First-principles data

According to r2SCAN, Ac<sub>3</sub>AlVS<sub>7</sub> in P6<sub>3</sub>, hexagonal has a largest sphere-integrated spin magnetic moment of 2.30 μB, an average spin splitting within 1 eV below the valence band maximum of 0.004 eV, an average spin splitting within 1 eV above the conduction band minimum of 0.020 eV and a min E(other magnetic orders) − min E(altermagnetic orders) of 0.0 meV per magnetic atom.
At the r²SCAN+U level, CsLiCeCl<sub>5</sub> in C2/c, monoclinic shows a largest sphere-integrated spin magnetic moment of 0.99 μB, an average spin splitting within 1 eV below the valence band maximum of 0.000 eV, an average spin splitting within 1 eV above the conduction band minimum of 0.002 eV and a min E(other magnetic orders) − min E(altermagnetic orders) of 0.0 meV per magnetic atom.
At the r²SCAN+U level, KUSi<sub>2</sub>O<sub>7</sub> in P4/mbm, tetragonal shows a largest sphere-integrated spin magnetic moment of 0.89 μB and a min E(other magnetic orders) − min E(altermagnetic orders) of -8.6 meV per magnetic atom.
At the r²SCAN+U level, MnAl2O4 spinel in Fd-3m shows a largest sphere-integrated spin magnetic moment of 4.01 μB. Measurements on it find an ordered moment of 3.7 μB (spinel, for Mn, neutron diffraction).
According to r2SCAN, V<sub>2</sub>IrPd in P4/mmm, tetragonal has a largest sphere-integrated spin magnetic moment of 0.69 μB, an average spin splitting within 1 eV below the valence band maximum of 0.093 eV, an average spin splitting within 1 eV above the conduction band minimum of 0.11 eV, a largest transport spin polarization of 9 % and a min E(other magnetic orders) − min E(altermagnetic orders) of 4.4 meV per magnetic atom.
According to r²SCAN+U, MnMoF<sub>6</sub> in P-1, triclinic has a largest sphere-integrated spin magnetic moment of 4.21 μB.
According to r²SCAN+U, SrFeSn(PO<sub>4</sub>)<sub>3</sub> in R-3, rhombohedral has a largest sphere-integrated spin magnetic moment of 4.08 μB.
At the r²SCAN+U+rVV10 level, KPbCoCl<sub>5</sub> in C2/c, monoclinic shows a largest sphere-integrated spin magnetic moment of 2.59 μB.
At the r²SCAN+U level, NiCo<sub>2</sub>AsO<sub>6</sub> in R3, rhombohedral shows a largest sphere-integrated spin magnetic moment of 2.56 μB.
At the r²SCAN+U level, Rb2PuBr4Cl2 in C2/m shows a largest sphere-integrated spin magnetic moment of 3.91 μB.
According to r2SCAN, ZrBe in Cmcm has a largest sphere-integrated spin magnetic moment of 0.20 μB.
At the r²SCAN+rVV10 level, FrVP<sub>2</sub>S<sub>7</sub> in C2, monoclinic shows a largest sphere-integrated spin magnetic moment of 1.69 μB.
At the r2SCAN level, Cr2FeRhN in Pmm2 shows a largest sphere-integrated spin magnetic moment of 2.82 μB.
At the r2SCAN level, MnRh3Al4 in Pmmm shows a largest sphere-integrated spin magnetic moment of 3.14 μB.
At the r2SCAN level, ZrV<sub>2</sub>Pd<sub>4</sub>As<sub>4</sub> in Pm, monoclinic shows a largest sphere-integrated spin magnetic moment of 2.02 μB.
At the r²SCAN+rVV10 level, C<sub>12</sub>H<sub>32</sub>Br<sub>2</sub>CoO<sub>10</sub> in P-1, triclinic shows a largest sphere-integrated spin magnetic moment of 2.55 μB.